1. gaseous GeFBr, name: bromofluorogermylene: binary-encounter-Bethe (BEB) theory on G0W0 levels//ωB97X-D3(BJ) (remark: not checked against measurements) σ_ion (total, electron impact, 12 eV) 0.412 Å², σ_ion (total, electron impact, 15 eV) 1.62 Å², σ_ion (total, electron impact, 20 eV) 3.67 Å², σ_ion (total, electron impact, 30 eV) 6.31 Å², σ_ion (total, electron impact, 50 eV) 8.26 Å², σ_ion (total, electron impact, 70 eV) 8.57 Å²
2. gaseous MnOF2, name: difluorooxomanganese: binary-encounter-Bethe (BEB) theory on G0W0 levels//ωB97X-D3(BJ) (remark: not checked against measurements) σ_ion (total, electron impact, 12 eV) 0.00465 Å², σ_ion (total, electron impact, 15 eV) 0.156 Å², σ_ion (total, electron impact, 20 eV) 1.32 Å², σ_ion (total, electron impact, 30 eV) 3.38 Å², σ_ion (total, electron impact, 50 eV) 5.60 Å², σ_ion (total, electron impact, 70 eV) 6.55 Å²
3. gaseous RuClBr2, name: dibromochlororuthenium: binary-encounter-Bethe (BEB) theory on Hartree-Fock orbitals with an ωB97M-V threshold (remark: not checked against measurements) σ_ion (total, electron impact, 12 eV) 0.292 Å²
4. gaseous IrO2F2, name: difluorodioxoiridium: binary-encounter-Bethe (BEB) theory on G0W0 levels//ωB97X-D3(BJ) (remark: not checked against measurements) σ_ion (total, electron impact, 12 eV) 0.0578 Å², σ_ion (total, electron impact, 15 eV) 0.411 Å², σ_ion (total, electron impact, 20 eV) 2.04 Å², σ_ion (total, electron impact, 30 eV) 5.13 Å², σ_ion (total, electron impact, 50 eV) 8.32 Å², σ_ion (total, electron impact, 70 eV) 9.54 Å²
5. gaseous HfCl3(OiPr), name: trichloro(isopropoxo)hafnium: binary-encounter-Bethe (BEB) theory on G0W0 levels//ωB97X-D3(BJ) (remark: not checked against measurements) σ_ion (total, electron impact, 12 eV) 0.142 Å², σ_ion (total, electron impact, 15 eV) 2.83 Å², σ_ion (total, electron impact, 20 eV) 8.55 Å², σ_ion (total, electron impact, 30 eV) 16.4 Å², σ_ion (total, electron impact, 50 eV) 22.7 Å², σ_ion (total, electron impact, 70 eV) 24.1 Å²
6. gaseous GaMe(OH)2, name: dihydroxo(methyl)gallium: binary-encounter-Bethe (BEB) theory on G0W0 levels//ωB97X-D3(BJ) (remark: not checked against measurements) σ_ion (total, electron impact, 12 eV) 0.103 Å², σ_ion (total, electron impact, 15 eV) 0.981 Å², σ_ion (total, electron impact, 20 eV) 3.08 Å², σ_ion (total, electron impact, 30 eV) 6.14 Å², σ_ion (total, electron impact, 50 eV) 9.07 Å², σ_ion (total, electron impact, 70 eV) 9.96 Å²
7. gaseous RuOCl3, name: trichlorooxoruthenium: binary-encounter-Bethe (BEB) theory on G0W0 levels//ωB97X-D3(BJ) (remark: not checked against measurements) σ_ion (total, electron impact, 12 eV) 0.266 Å², σ_ion (total, electron impact, 15 eV) 2.04 Å², σ_ion (total, electron impact, 20 eV) 5.87 Å², σ_ion (total, electron impact, 30 eV) 11.0 Å², σ_ion (total, electron impact, 50 eV) 15.3 Å², σ_ion (total, electron impact, 70 eV) 16.2 Å²